Calculated properties

* Ge4Se3S in P-1, Ag on Ge's site, an ordered alloy, on the 2i site with 1 S + 2 Se neighbours at a mean 2.53 Å: r2SCAN+rVV10 distance from the Ag atom to its nearest neighbour, S (charge -1) 2.48 Å, displacement of the Ag atom from the lattice site (charge -1) 0.40 Å, distance from the Ag atom to its nearest neighbour, Ge (charge -3) 2.58 Å, displacement of the Ag atom from the lattice site (charge -3) 0.80 Å